{"compound": "LiInRuH6", "space_group": "P312", "method": "DFT-PBEsol", "harmonic mean of the directional hole effective masses [mₑ]": 1.430, "polycrystalline shear modulus in the Voigt-Reuss-Hill approximation [GPa]": 12.86, "E_VRH [GPa]": 35.42, "elastic stiffness coefficient c11 [GPa]": 142.9, "elastic stiffness coefficient c12 [GPa]": 78.24}
{"compound": "AlInGa₂P₃As", "space_group": "Cm", "method": "hybrid DFT (HSE06)", "max. Γ phonon freq. (computed cell) [1/cm]": 441.3, "ΔH_mix relative to In₂Ga₂P₃As (Fmm2) and Al₂Ga₂P₃As (Fmm2) [meV atom⁻¹]": -1.477}